Computed values

| Compound | Space group | Case | experiment | Theory | Remark | Result |
|---|---|---|---|---|---|---|
| Bi3SbTe6 | - | neutral Sb-on-Bi antisite (site 3 of 3) in a sheet, 20-atom cell, from the pure elements | - | DFT (PBE) | - | E_f 0.3 eV |
| marshite (CuI) | - | - | band gap 2.95 eV (298 K) | HSE06+D3(BJ) | - | calculated energy band gap 2.7 eV |
| SrAuSi3 | I4mm | - | - | MACE-MPA-0 (machine-learned potential) | - | heat of formation -0.4 eV per atom |
| NaSbSeTe | R3m | - | - | MACE-MPA-0 (machine-learned potential) | - | bulk elastic modulus 30 GPa |
| Na3SbS4 | I-43m | (0 0 1) slab, 17.8 Å thick film | - | r2SCAN meta-GGA | - | mean NN distance 2.561 angstrom; separation of the film's two opposite outermost atomic planes 17.12 angstrom; smallest interatomic separation 2.336 angstrom |
| Cu3Au-type Ag3In | - | Va_In^0, 32-atom host supercell, In-rich regime | - | DFT (PBEsol) | doubtful: it includes the strain energy of another functional's geometry | E_f 0.8 eV |
| CuPt-ordered InAlP2 | - | (11-20) slab, 8.0 Å thick film | Al0.5In0.5P (alloy, F-43m): smallest direct gap 2.61 eV (film, 6e+17 carriers per cm³, p-type cladding layer in laser structure, photoreflectance) | PBE+D3(BJ) | - | calculated energy band gap 1.5 eV |
| TiSi | - | (100) surface slab, approx. thickness 11 Å, Zr instead of the outermost Ti | - | LDA+SOC | - | vacuum work function 3.7 eV |
| Ca2Au2Pb | P4/mbm | - | - | DFT (PBE) | - | density of states within about 0.2 eV of the Fermi energy 0.390 states/eV per atom |
| rhombohedral CsGeBr3 | - | (11-20) slab, 12.0 Å thick film | - | PBE0@PBE | - | calculated energy band gap 3.7 eV |
| rock-salt NbC | Fm-3m | - | - | r2SCAN meta-GGA | - | density of states within about 0.4 eV of the Fermi energy 0.339 states/eV per atom |
| Tl2CO | P3m1 | (11-20) slab, 7.7 Å thick film | - | MACE-MPA-0 (machine-learned potential) | - | E_surf 0.5 J/m2 |